Computed values

Crystal & Space group & Case & Method & Result \\
\hline
Cr2Ti6N8Te & Cmmm & - & r2SCAN meta-GGA & ρ_calc 5.09 g cm⁻³; energy relative to the most stable decomposition products 160 meV per atom; cohesive energy of the solid 5.87 eV/atom; DOS at the Fermi level 0.40 per eV per atom \\
NiCu2Sn4 & C2/m, monoclinic & - & r2SCAN meta-GGA & ρ_calc 8.27 g cm⁻³; energy relative to the most stable decomposition products 51 meV per atom; cohesive energy of the solid 3.63 eV/atom; DOS at the Fermi level 0.33 per eV per atom \\
Pb2ThO4 & R-3m & - & r2SCAN meta-GGA & G 12 GPa; Young's modulus 32 GPa \\
CuSbF6 & R-3 & - & r2SCAN meta-GGA & average volume per atom 14.9 Å^3/atom \\
Cu2BeSiTe4 & I-42m & - & r²SCAN+rVV10 & average volume per atom 24.8 Å^3/atom \\
CsNaSiAs2 & Fddd, orthorhombic & - & r2SCAN meta-GGA & G 10 GPa; Young's modulus 26 GPa \\
La2Pd2Al & Immm, orthorhombic & (011) slab & RPBE & DFT (RPBE) adsorption energy for N* -1.69 eV \\
MgGa3GeP5 & I-42d & - & r2SCAN meta-GGA & ρ_calc 3.66 g cm⁻³; energy relative to the most stable decomposition products 22 meV per atom; cohesive energy of the solid 3.56 eV/atom \\
Cs3GaCrN4 & Pnna, orthorhombic & - & r2SCAN meta-GGA & magnetic moment per atom 0.00 μB/atom \\
YCuSeS & P3m1, trigonal & - & r2SCAN meta-GGA & ΔHf -1.52 eV/atom \\
Nb5WTe4 & Cmmm, orthorhombic & (010) slab & r²SCAN+rVV10 & surface formation energy 0.25 J m⁻² \\
NaTaN2 & Pmmn, orthorhombic & - & r²SCAN+rVV10 & average volume per atom 11.7 Å^3/atom \\
BaSrBi6 & P4/mmm & - & r²SCAN+rVV10 & average volume per atom 32.6 Å^3/atom \\
Zn8Al7GeSiP7S8 & Cm, monoclinic & - & r²SCANh & ρ_calc 3.31 g cm⁻³ \\
WTeO6 & R-3, rhombohedral & - & r²SCAN+U & G 110 GPa; Young's modulus 228 GPa \\
Sn2GeO6 & P42/mnm, tetragonal & gap: HSE06, wavelength: 589, thickness: 500 & r²SCAN with independent particles and HSE06's gap, at long wavelengths & long-wavelength refractive index (IPA) 1.94; long-wavelength birefringence in the independent-particle approximation 0.077 \\
LiSr2Mg2ScN4 & P21/c, monoclinic & - & r2SCAN meta-GGA & ρ_calc 3.78 g cm⁻³; energy relative to the most stable decomposition products 37 meV per atom; cohesive energy of the solid 4.20 eV/atom \\
Na2CdSe2 & Ibam & - & the study of doping limits (r²SCAN+rVV10, against HSE06's band edges) & n-type pinning energy below the CBM 0.41 eV \\
Mg4ZnO5 & Cmcm & - & r2SCAN meta-GGA & average volume per atom 11.0 Å^3/atom \\
Ba16TiOsW6O40 & Cm, monoclinic & - & r2SCAN meta-GGA & ΔHf -2.86 eV/atom \\
Al2VO4 & P4122, tetragonal & neutral missing vanadium atom (Va_{V}), V-rich conditions & r2SCAN meta-GGA & formation energy E_f 0.73 eV \\
Bi4Ti3O12 & Pc, monoclinic & (11-1) slab & r2SCAN meta-GGA & surface formation energy 0.92 J m⁻² \\
K6Na3Al3H4F14 & Immm & - & r2SCAN meta-GGA & ΔHf -2.77 eV/atom \\
Na2CuSbSe4 & I-4, tetragonal & - & HSE06 hybrid DFT & average volume per atom 28.4 Å^3/atom \\